Task: estimate the HSE06 on r2SCAN+rVV10 geometries result for a bilayer of HfSSe (S-Hf-Se from the bottom) on HfSSe (Se-Hf-S from the bottom) in AcB CbA stacking (site order: bottom to top, uppercase = anion) (remark: not checked against measurements).
Answer: E_VBM(Γ) − E_vac (top side) -6.354 eV, projected weight of the highest-energy valence band state on layer 1 from the bottom 50 %, projected weight of the highest-energy valence band state on layer 2 from the bottom 50 %, CBM at M vs. vacuum (top surface) -4.989 eV, projected weight of the lowest-energy conduction band state on layer 1 from the bottom 50 % and projected weight of the lowest-energy conduction band state on layer 2 from the bottom 50 %

Q: What does optB86b-vdW give for an antiparallel bilayer of CdI2-type ZnBr2 on SnS2 in AbC AcB stacking (sites lettered from the bottom, anions in capitals, strained to a common lattice) (remark: not checked against measurements)?
A: The VBM energy with the top-side vacuum level set to zero is -6.816 eV and the E_CBM − E_vac (top side) is -5.282 eV.

Q: What does HSE06 on r2SCAN+rVV10 geometries give for bilayer GaSe-structure In₂SSe in AbbA BccB stacking with Se faces meeting at the interface (S-In-In-Se below, Se-In-In-S above) (site order: bottom to top, uppercase = anion) (remark: not checked against measurements)?
A: The VBM energy at 0.19 of the way from Γ to K, with the vacuum level above the slab set to zero is -6.486 eV, the projected weight of the highest-energy valence band state on layer 1 from the bottom is 50 %, the projected weight of the highest-energy valence band state on layer 2 from the bottom is 50 %, the CBM energy at the Γ point referenced to the top-surface vacuum level is -4.456 eV, the projected weight of the lowest-energy conduction band state on layer 1 from the bottom is 49 % and the projected weight of the lowest-energy conduction band state on layer 2 from the bottom is 51 %.

Q: What does optB86b-vdW give for a bilayer of GaSe-type GaInS2 (S-Ga-In-S from the bottom) on HfSe2 in AbC BaaB stacking (atomic planes listed from the bottom, A/B/C for anions, layers strained to share one in-plane unit cell) (remark: not checked against measurements)?
A: The VBM energy with the top-side vacuum level set to zero is -6.022 eV and the E_CBM − E_vac (top side) is -5.554 eV.

Q: What does optB86b-vdW give for parallel bilayer PbBr₂ (CdI₂ prototype) in the eclipsed AA stacking AbC AbC (site order: bottom to top, uppercase = anion) (remark: not checked against measurements)?
A: The VBM energy with the top-side vacuum level set to zero is -7.018 eV and the E_CBM − E_vac (top side) is -4.365 eV.

Task: estimate the optB86b-vdW result for a bilayer of GaSe-type Ga2SSe (S-Ga-Ga-Se from the bottom) on ZrS2 in AbC AbbA stacking (atomic planes listed from the bottom, A/B/C for anions, layers strained to share one in-plane unit cell) (remark: not checked against measurements).
Answer: VBM energy with the top-side vacuum level set to zero -5.942 eV and E_CBM − E_vac (top side) -5.164 eV